Computed values

a-InGaZnO4 (low density, 5.24 g/cc), O atom (bonded to 1 In and 3 Zn; 2.96 Å from the defect) at interstitial H (charge +1; as a hydroxyl; nearest metals Ga at 2.4 Å, Zn at 2.7 Å, Zn at 2.9 Å, Zn at 2.9 Å and Ga at 3.1 Å) by LAK on r2SCAN geometries (remark: such values missed their lab check; a learned potential made the glass) => ¹⁷O C_Q 2.95 MHz